Compound; System; Theory; Remark; Transition-state energy relative to the separated reactants [eV]; Ea from the adsorbed state [eV]
amorphous HfO2 with 6.7 OH/nm²; "reaction [C2H5O]* + MoO2Cl2 → Cl* + [C2H5O]MoO2Cl at a full inhibitor layer of ethanol (bound by EtOH + OH* → C2H5O* + H2O; 5.9 per nm²), slab cell with a surface area of 1.19 nm²"; optB88-vdW//r2SCAN+rVV10; "not checked against measurements; from a constrained structure, not a true saddle; one patch of a glass that a learned potential made; the constraint may raise the top"; -0.20; 0.50